Simulation summary

Crystal & Symmetry & System & Method & Remark & Result \\
\hline
K2Nb2O12Si3 & P-6 & - & r2SCAN & without LO-TO splitting & highest zone-center phonon frequency 1060 cm⁻¹ \\
BaHg2Mg3 & P6/mmm & - & r2SCAN & - & resistivity at 300 K 22.8 μΩ cm \\
Ag4Sb2Sr & R-3m & compare: mixture & PBE & - & band gap in PBE 0.00 eV \\
NbSe3 & P21/m & wavelength: 633, thickness: 10 & r2SCAN & - & yellowness b* -2; chroma C* 9; share of sunlight that a flat surface absorbs 56 %; transmittance of daylight through a film 10 nm thick 56 %; width of the hyperbolic range of photon energy 1.12 eV; contrast of the reflectance between polarisations at 633 nm 33 points \\